Calculated properties

compound, symmetry, case, functional, remark, result
tetragonal LaAgSi, No. 109, -, r²SCAN+SOC, -, mean atomic volume 23.8 Å3/atom
tetragonal TaNi, No. 129, -, AM05, without LO-TO splitting, highest Γ-point phonon frequency 228 cm⁻¹
SiGe, R3, at 7.5 GPa, MACE-MPA-0 (machine-learned potential), -, mean atomic volume 18.3 Å3/atom
rhombohedral CsRb2Au3Sb2, No. 166, -, MS0, -, hole eff. mass (directional harmonic avg.) 0.469 m_0
orthorhombic Ti3NbC2N2, No. 25, -, DFT-LDA, -, magnetic moment per atom 0.01 μ_B/atom
monoclinic BaP3, No. 12, "+3% (100) biaxial strain, out-of-plane dimension fixed", HSE06 hybrid DFT, -, computed minimum direct band gap 1.409 eV
orthorhombic barium hexafluorotitanate, No. 67, constrained to the BaZrF6 lattice, SevenNet-l3i5+D3(BJ) (machine-learned potential), -, lowest optical phonon frequency at Γ (imaginary shown as negative) -193.8 cm⁻¹
orthorhombic TiSi3C4, No. 38, -, PBEsol on HSE06 bands with spin–orbit coupling, -, isotropically averaged electron mobility μe at 300 K 651.1 cm²/(V s)
rhombohedral MgCdHg3S5, No. 160, -, PET-OMat-S (machine-learned potential), -, lowest optical phonon frequency at Γ (imaginary shown as negative) 21.28 cm⁻¹; average κL at 300 K 1.750 W/m-K; 300 K lattice thermal conductivity (LTC) transverse to the c axis 2.098 W/m-K; c-axis κ_lat at 300 K 1.055 W/m-K; Tr(κL)/3 at 300 K with zero isotopic mass variance 1.771 W/m-K
Ru2Ni, C2/c, -, PBEsol+DMFT, -, largest paramagnetic-state d-shell local moment at long times 0.124 μB; largest unscreened (instantaneous) d-shell local moment 1.575 μB; quasiparticle mass enhancement 1.365
hexagonal MoRu7, No. 187, -, r²SCAN+D3(BJ), -, mean atomic volume 13.6 Å3/atom
hexagonal WMoTaC3, No. 174, -, DFT (PBEsol), -, electronic DOS in a window of about ±0.2 eV centered on the Fermi energy 0.388 states/eV per atom; polycrystalline shear modulus in the Voigt-Reuss-Hill approximation 228.6 GPa; VRH-averaged elastic modulus E 566.3 GPa; elastic tensor component C11 622.7 GPa; elastic tensor component C12 225.8 GPa; elastic tensor component C13 173.8 GPa